Simulation summary

formula, space group, system, theory, formation energy [eV]
intermetallic BaCa3Pd, I4mm, "neutral Ca-site vacancy (VCa) (5-fold site), 25-atom cell, from the pure elements", DFT-PBEsol, 0.95